Simulation summary

rhombohedral cadmium indium telluride Cd3In2Te6 (space group R3, No. 146) by r2SCAN+rVV10 => flatness of the crystal's equilibrium form 1, area-weighted mean surface energy from the Wulff construction 0.44 J m⁻²